Simulation summary

HSE06 on r2SCAN geometries predicts that an O atom (bonded to 3 In and 1 Ga at 1.83 to 2.27 Å) in InGaZnO₄ in the amorphous state (undefected host, quenched structure no. 5) (remark: such values missed their lab check; a learned potential made the glass) has a quadrupole coupling C_Q of ¹⁷O of -2.34 MHz. B2GP-PLYP-D3(BJ)//ωB97X-D3(BJ) gives the gas-phase dissociation SeBr → Se + Br (remark: not checked against measurements) a bond dissociation energy at 0 K of 2.25 eV. r2SCAN gives interstitial Cu at the Σ5 (310)[001] symmetric tilt grain boundary in diamond-cubic Si (most stable site, charge +1, one solute atom per 0.94 nm²) (remark: no finite-size charge correction) a shortest Cu-Si distance from the solute of 2.43 Å, a Bader charge of the Cu solute of 0.16 e and a Voronoi volume of the Cu solute of 16.9 Å³. r2SCAN ΔSCF on r2SCAN+rVV10 geometries predicts that a surface Si atom (bonded to 2 Si and 4 Ti, and to Ta of the adsorbate; 0.1 Å below the adsorbate-free surface's top heavy atom) beside reacted Ta(NMe2)5 (split into C8H24N4Ta (on Si and Ti) and C2H6N (on Ti)) on clean (001)-oriented C54 TiSi₂ surface (0.64 nm⁻² coverage) (remark: its lab check passed, but had no case like this; the thin slab distorts; the surface is metastable, as it has a lower form; other products may be lower) has a core-level Si 2p3/2 binding energy (from the Fermi level, calibrated to one measured line) of 98.83 eV, a core-level Si 2p3/2 binding-energy shift (relative to the substrate's own line) of -0.14 eV, an initial-state part of the Si 2p3/2 shift (relative to the substrate's own line) of -0.11 eV and a final-state (screening) part of the Si 2p3/2 shift (relative to the substrate's own line) of -0.03 eV.